DFT results

HSE06 predicts that monoclinic Sr$_{6}$LiMgIn$_{4}$ intermetallic (C2/m) has a volume of 34.7 Å³/atom.

PBEsol gives the neutral Pt$_{Zn}$ defect in trigonal Hf$_{3}$PtCu$_{2}$Zn$_{3}$ intermetallic (P31m) (27-atom cell, chemical potentials of the pure elements) a defect formation energy of -1.04 eV.